Computed values

LDA gives NiPtV2Si4 in #6 a formation energy of -0.41 eV per atom.
r2SCAN gives Ta4Ti2C3N3 in P-62m (remark: doubtful: it includes the strain energy of another functional's geometry) a formation energy of -0.84 eV per atom.
vdW-DF2 predicts that AlIn2GaO6 in R3 (remark: doubtful: it includes the strain energy of another functional's geometry) has a formation energy of -2.18 eV per atom.
MS2 gives Ir2BaB2 in #139 (remark: doubtful: it includes the strain energy of another functional's geometry) a formation energy of -0.35 eV per atom.
WC predicts that Ta2AuAg in Pmmm has a formation energy of 0.14 eV per atom.
PBE predicts that TiWCN in #10 (remark: doubtful: it includes the strain energy of another functional's geometry) has a formation energy of -0.65 eV per atom.
r2SCAN predicts that K2YAgBr6 in Fm-3m has a formation energy of -1.83 eV per atom.
PBEsol predicts that GaAlNAs in P3m1 has a formation energy of -0.26 eV per atom.